Calculated properties

With DFT-HSE06, we obtain for BaLaNiSbO6 (space group Cm) a calculated band gap of 3.90 eV. With DFT-HSE06, we obtain for NiPdScLi (space group F-43m) (constrained to the MgScPdNi lattice) a calculated band gap of 0.00 eV. Calculations on C18H12F4 (space group P-1) (uniaxially strained by -1% along [010]) with non-SCC DFTB+LJ (tight binding) (remark: doubtful) yield a hole mass (harmonic mean over directions) of 3.639 m_e. With DFT-PBEsol, we obtain for PbCdSeTe (space group P4/nmm) (external pressure of 2 GPa) a refractive index at 193 nm of 1.249 and an extinction coefficient at 193 nm of 1.743. Calculations on GaInY4N2 (space group P-6m2) with DFT (LDA) yield a density of states within about 0.2 eV of the Fermi level of 0.631 states/eV per atom. Calculations on Y2Ni4AlGe3 (space group P-4m2) (+3% uniaxial strain along [100]) with DFT-HSE06 yield a calculated band gap of 0.00 eV. Calculations on RuAlNb (space group Pmma) with DFT-PBEsol yield a formation energy of -0.30 eV per atom. With DFT-r2SCAN, we obtain for Al3Ag4 (space group I4mm) (-1.2% (001) biaxial strain) a strain normal to the (001) plane of 1.370 %. Calculations on Lu5BiTe4 (space group Immm) (on the lattice of Lu5BiSe4) with DFT-HSE06 yield a calculated band gap of 0.00 eV. With DFT-HSE06, we obtain for Sr2PI (space group R-3m) (constrained to the Sr2AsI lattice) a calculated smallest direct gap of 2.586 eV, a hole mass (harmonic mean over directions) of 0.803 m_e, a shear modulus (Hill average) of 16.79 GPa, a Young's modulus (Hill average) of 41.15 GPa, an elastic constant C11 of 55.63 GPa and an elastic constant C12 of 13.17 GPa. With DFT-PBEsol, we obtain for WHfO5 (space group Cm) (constrained to the TiWO5 lattice) a calculated smallest direct gap of 0.690 eV. With HISS+SOC, we obtain for C2F3N (space group P21/c) (at 1.5 GPa) a calculated band gap of 9.47 eV.